Within DFT (r2SCAN), CaB6 (Pm-3m) is found to have a one-dimensional rms displacement of Ca atoms at 0 K of 0.059 angstrom and a one-dimensional rms displacement of B atoms at 0 K of 0.054 angstrom.
Ba1 Pt1 Sn3 (I4mm, no. 107) was studied in DFT (r2SCAN), where its one-dimensional rms displacement of Ba atoms at 0 K equals 0.041 angstrom, its one-dimensional rms displacement of Pt atoms at 0 K equals 0.034 angstrom and its one-dimensional rms displacement of Sn atoms at 0 K equals 0.039 angstrom.